Calculated properties

A (1 0 0) slab of Ru$_{2}$GaAs (#4) was studied in the study of adsorption in HSE06+D4 (starting from r²SCAN+rVV10's structures), where its C adsorption energy (HSE06+D4) equals 2.60 eV.
A (0001) slab of Cr$_{3}$Nb$_{9}$S$_{16}$ (#164) was studied in the study of adsorption in HSE06+D4 (starting from r²SCAN's structures), where its C adsorption energy (HSE06+D4) equals 3.82 eV.